DFT results

According to BEEF-vdW on rescaled rev-vdW-DF2 geometries, subsurface H_i in W(110) (H adlayer at 10.5 at./nm² (6 at./cell), most weakly held atom buried at its energetically preferred site no more than 2.15 Å down, rest of the layer still on the surface) (remark: the same calculation in rev-vdW-DF2 missed its lab check on pure metals) has an energy relative to adsorbed H of 1.36 eV. At the BEEF-vdW on rescaled rev-vdW-DF2 geometries level, atomic hydrogen occupying a subsurface interstice of the stepped Ru(10$\bar{1}$5) facet (9.9 H/nm² adlayer (10 per cell), weakest-bound atom placed in its most stable position 2.15 to 4.3 Å beneath the surface, all others adsorbed) (remark: the same calculation in rev-vdW-DF2 missed its lab check on pure metals) shows an energy relative to adsorbed H of 0.70 eV. At the BEEF-vdW on rescaled rev-vdW-DF2 geometries level, ferromagnetic Co(0001) with subsurface interstitial H (14.7 H/nm² adlayer (7 per cell), weakest-bound atom placed in its most stable position 2.15 to 4.3 Å beneath the surface, all others adsorbed) (remark: the same calculation in rev-vdW-DF2 missed its lab check on pure metals) shows an energy relative to adsorbed H of 0.51 eV. According to rev-vdW-DF2, H at a subsurface interstitial site of the Si/Ti-terminated Ti$_5$Si$_3$(0001) surface (H adlayer at 10.4 at./nm² (5 at./cell), most weakly held atom buried at its energetically preferred site no more than 2.15 Å down, rest of the layer still on the surface) (remark: this method missed its lab check on pure metals) has an energy relative to adsorbed H of -0.45 eV. At the BEEF-vdW on rescaled rev-vdW-DF2 geometries level, interstitial H beneath the mixed Si/Ti-terminated (131) surface of C54 TiSi$_2$ (axes a < b < c, the most weakly bound atom of an adsorbed layer of 9.5 H atoms/nm² (7 per cell), with the others left on the surface, most stable site up to 2.15 Å deep) (remark: the same calculation in rev-vdW-DF2 missed its lab check on pure metals) shows an energy relative to adsorbed H of 0.83 eV. According to BEEF-vdW on rescaled rev-vdW-DF2 geometries, subsurface interstitial H under the ferromagnetic Ni(111) surface (the most weakly bound atom of an adsorbed layer of 10.5 H atoms/nm² (5 per cell), with the others left on the surface, most stable site 2.15 to 4.3 Å deep) (remark: the same calculation in rev-vdW-DF2 missed its lab check on pure metals) has an energy relative to adsorbed H of 0.62 eV. According to r2SCAN+rVV10 on rescaled rev-vdW-DF2 geometries, H absorbed interstitially beneath the Si-terminated RhSi(011) surface (MnP-type structure) (b shortest, c longest (b < a < c), H layer of 10.1 nm⁻², 8 per cell, least tightly bound atom in the most stable site at depth ≤ 2.15 Å, with the others still on the surface) (remark: the same calculation in rev-vdW-DF2 missed its lab check on pure metals) has an energy relative to adsorbed H of 0.98 eV.